ordered Si0.5Sn0.5 in Imm2, orthorhombic, neutral Sn vacancy (site 1 of 3), 30-atom supercell, Si-rich conditions by PET-MAD-S 1.6 (machine-learned potential) -> ΔE_f 1.44 eV
C4 Mo1 Si3 in P3m1, trigonal, neutral Si-on-Mo antisite defect, 32-atom simulation cell, with respect to the elemental phases by PBE (remark: doubtful: it includes the strain energy of another functional's geometry) -> ΔE_f -0.42 eV
Pt1 S1 Se1 in P3m1, trigonal, neutral S vacancy (site 4 of 4), 36-atom simulation cell, with respect to the elemental phases by rev-vdW-DF2 (remark: doubtful: it includes the strain energy of another functional's geometry) -> ΔE_f 2.04 eV
O3 Pb1 S3 Sb2 in Cm, monoclinic, neutral Sb vacancy, 27-atom simulation cell, with respect to the elemental phases by LDA (remark: doubtful: it includes the strain energy of another functional's geometry) -> ΔE_f 4.41 eV
cubic SrCl2, neutral Sr vacancy, 24-atom supercell, Sr-rich conditions by PBE+D3 -> ΔE_f 10.40 eV
As1 Cu1 H2 O4 in Pna2_1, orthorhombic, neutral H vacancy (site 1 of 2), 32-atom simulation cell, with respect to the elemental phases by SevenNet-l3i5 (machine-learned potential) -> ΔE_f 0.55 eV
Ge1 Hf1 Mg2 O6 in R3, rhombohedral, neutral Ge vacancy, 40-atom simulation cell, with respect to the elemental phases by PET-OMat-S+D3(BJ) (machine-learned potential) -> ΔE_f 10.55 eV
B1 Na1 Pt3 in P6/mmm, hexagonal, neutral Na vacancy (14-fold site), 30-atom simulation cell, with respect to the elemental phases by PBE (remark: doubtful: it includes the strain energy of another functional's geometry) -> ΔE_f 1.37 eV
GeSi2N4 in Pm, neutral N vacancy (site 7 of 8), 28-atom cell, from the pure elements by MACE-MPA-0 (machine-learned potential) -> ΔE_f 1.94 eV
H2 Lu1 in I4/mmm, tetragonal, neutral H self-interstitial, (001) biaxial strain ε = -2%, 24-atom cell, H-rich limit by LAK (remark: doubtful: it includes the strain energy of another functional's geometry) -> ΔE_f -0.22 eV
Ge7C in P3m1, neutral C-on-Ge antisite (site 3 of 7), 32-atom cell, C-rich by LDA (remark: doubtful: it includes the strain energy of another functional's geometry) -> ΔE_f 3.05 eV
TaWMoP3 in P3m1, neutral Ta-on-Mo antisite, 24-atom cell, from the pure elements by PBE (remark: doubtful: it includes the strain energy of another functional's geometry) -> ΔE_f -0.75 eV
Mg6 S2 Se3 Te1 in P3m1, trigonal, neutral Mg vacancy (next to 3 Se and 1 Te), 48-atom simulation cell, with respect to the elemental phases by AM05 (remark: doubtful: it includes the strain energy of another functional's geometry) -> ΔE_f 4.18 eV
LuCu5 in F-43m, neutral Cu vacancy (6-fold site), 24-atom cell, Cu-rich by r2SCAN -> ΔE_f 1.07 eV
As1 Ga1 In2 P2 in P3m1, trigonal, neutral In vacancy (next to 3 As and 1 P), 24-atom simulation cell, with respect to the elemental phases by WC (remark: doubtful: it includes the strain energy of another functional's geometry) -> ΔE_f 2.92 eV
Se3 Zr1 in P2_1/m, monoclinic, neutral Se vacancy (site 2 of 3), 32-atom supercell, Zr-rich conditions by LDA (remark: doubtful: it includes the strain energy of another functional's geometry) -> ΔE_f -0.80 eV
Bi1 Ge1 Te2 in R-3m, rhombohedral, neutral Te-on-Ge antisite defect, 28-atom simulation cell, with respect to the elemental phases by PBEsol -> ΔE_f 0.31 eV
spinel CdIn2O4 in Fd-3m, cubic, neutral In self-interstitial, 28-atom simulation cell, with respect to the elemental phases by PBE -> ΔE_f 3.32 eV
ordered W0.5Mo0.5B2 in R3m, rhombohedral, neutral Mo vacancy, 24-atom simulation cell, with respect to the elemental phases by SevenNet-0 (machine-learned potential) -> ΔE_f 3.24 eV
Ge3Si3N8 in C2, neutral N vacancy (site 3 of 4), 28-atom cell, from the pure elements by PBE (remark: doubtful: it includes the strain energy of another functional's geometry) -> ΔE_f 3.85 eV
Bi3 Se1 Te2 in P3m1, trigonal, neutral Se-on-Bi antisite defect (site 6 of 6), 36-atom simulation cell, with respect to the elemental phases by LDA (remark: doubtful: it includes the strain energy of another functional's geometry) -> ΔE_f -0.04 eV
ordered GeS0.5Te0.5 in Cm, monoclinic, neutral Ge-on-Te antisite defect, -2% biaxial strain in the (100) plane (hexagonal {0001}), 36-atom supercell, referenced to the pure elements by r2SCAN (remark: doubtful: it includes the strain energy of another functional's geometry) -> ΔE_f 1.13 eV
Bi1 Sb1 Te2 in P3m1, trigonal, neutral Bi vacancy (site 2 of 3), 36-atom simulation cell, with respect to the elemental phases by PBE+D3(BJ) (remark: doubtful) -> ΔE_f 1.84 eV
HfZr3O8 in I-42m, neutral Zr vacancy (site 1 of 2), 24-atom cell, from the pure elements by PBE (remark: doubtful: it includes the strain energy of another functional's geometry) -> ΔE_f 16.35 eV